{"compound": "La3Ag5Zn6", "space_group": "Immm, no. 71", "method": "r2SCAN meta-GGA", "net magnetic moment [μB/atom]": 0.0}
{"compound": "W2Ir3B5", "space_group": "P-6m2", "method": "r2SCAN meta-GGA", "net magnetic moment [μB/atom]": 0.0}
{"compound": "Sc4C2I5", "space_group": "C2/m, no. 12", "method": "r2SCAN+rVV10", "net magnetic moment [μB/atom]": 0.0}
{"compound": "CsZnPO4", "space_group": "Pna21", "method": "r2SCAN+rVV10", "net magnetic moment [μB/atom]": 0.0}
{"compound": "Mn4RhS8", "space_group": "C2/m, no. 12", "method": "r2SCAN meta-GGA", "net magnetic moment [μB/atom]": 0.0}
{"compound": "Li3MgPd2", "space_group": "Pmm2, no. 25", "method": "r2SCAN+rVV10", "net magnetic moment [μB/atom]": 0.0}
{"compound": "La12Ni6Pb", "space_group": "Im-3, no. 204", "method": "r2SCAN meta-GGA", "net magnetic moment [μB/atom]": 0.0}
{"compound": "PtSbS", "space_group": "P2_13, no. 198", "method": "r2SCAN+rVV10", "net magnetic moment [μB/atom]": 0.0}